- tetragonal SrRuO3 (No. 140), (110) plane strained biaxially by +1%: PBEsol density of states N(E) averaged over approximately E_F ± 0.2 eV 0.526 states/eV per atom, spin polarization near the Fermi level -19.09 %, maximum spin magnetic moment on a single atom 1.144 μ_B, E_strained − E_unstrained 2.412 meV/atom, average in-plane normal stress (+ tensile, − compressive) 3.520 GPa; vs measured: unstrained SrRuO3 (perovskite, Pnma): ordered moment = 1.4 μB (for Ru, neutron diffraction)
- C3 Ge1 Si3 Sn1 (No. 8): r2SCAN V/N 14.0 Å³ per atom
- Al2 Cu1 Ru1 (No. 123): LDA V/N 12.7 Å³ per atom
- Co3 Fe4 Ni1 (No. 229), uniaxial [001] strain of -4.5%, laterally clamped: PBE density of states N(E) averaged over approximately E_F ± 0.2 eV 1.024 states/eV per atom, spin polarization near the Fermi level -71.67 %, maximum spin magnetic moment on a single atom 2.701 μ_B, E_strained − E_unstrained 17.04 meV/atom, σ (uniaxial, tension positive) -11.33 GPa
- Cd2 Hg1 S2 Se1 (No. 156), (0001) plane strained biaxially by +0.8%: PET-OMAD-S (machine-learned potential) softest optical mode frequency at q = 0 (negative if unstable) 24.11 cm⁻¹
- Fe2CoNi (P4mm): PET-OMat-S (machine-learned potential) elastic stiffness constant C11 148.3 GPa, elastic stiffness constant C12 170.8 GPa, elastic stiffness constant C13 118.1 GPa, elastic stiffness constant C33 222.9 GPa, elastic stiffness constant C44 98.41 GPa
- Mg1 Se1 Te1 Zn1 (No. 156): r2SCAN calculated min. direct gap 1.003 eV
- B2 CsI, (110) plane strained biaxially by -3.6%: PBEsol E_strained − E_unstrained 11.63 meV/atom, average in-plane normal stress (+ tensile, − compressive) -1.246 GPa